Calculated properties

compound  system  theory  remark  Bader charge of C (ground state) [e]  Bader charge of C (with the core hole, counting its charge) [e]
trimethylsilylated α-cristobalite SiO$_{2}$(101) (2.4 OSiMe3/nm², 2.4 OH/nm²)  surface C atom (bonded to 3 H, and to O of the adsorbate; 1.5 Å below the adsorbate-free surface's top heavy atom) beside reacted atomic O (turned into CH3O (with CH3 from the slab, on Si)), coverage 0.61 × 10¹⁴ cm⁻²  r²SCAN on r²SCAN+rVV10 geometries  one of several forms of this termination; other products may be lower  0.48  -0.59